[r2SCAN+rVV10 on r2SCAN geometries] CoSi2 (space group Fm-3m, cubic), (111) cleavage through a layer of substitutional Si on Co sites, fluorite (C1) lattice, Si areal density 2.05 nm⁻², i.e. 1 Si per 4 in-plane primitive cells, charge-neutral supercell, cut between planes spaced 1.53 Å, both fracture surfaces Si-terminated (remark: not checked against measurements): rigid ΔW_sep per Si atom (doped minus pure crystal) = -0.70 eV, σ_max of the rigid traction–separation curve (estimated at the r²SCAN peak position) = 30.8 GPa, estimated change in peak cohesive stress (σ_max − σ_max,pure)/σ_max,pure at the r2SCAN peak-traction opening = -3.3 %